We ran HSE06 hybrid DFT on cubic Sr6NbO8 (space group No. 225) and found that its calculated VBM–CBM gap is 1.33 eV.
When CsAg3S2 (space group C2/m) is calculated with HSE06 hybrid DFT, the calculated VBM–CBM gap is 1.31 eV.
When trigonal Y3Bi2Sb (space group No. 164) is calculated with HSE06 hybrid DFT, the calculated VBM–CBM gap is 0.00 eV.
We ran r2SCAN+rVV10 on K2Cr2USe6 (space group C2/m) and found that its calculated VBM–CBM gap is 0.34 eV.